First-principles data

Crystal  Symmetry  Functional  Minimum distance from Cl to its nearest neighbors [Å]  Longest Cl bond length in the first coordination shell [Å]
monoclinic Rb4HCl2Br  P2/m, No. 10  HSE  3.274  3.406
monoclinic K4HClBr2  P2/m, No. 10  r²SCAN  3.127  3.127
K2HOCl  P21/m  r²SCAN  2.913  3.648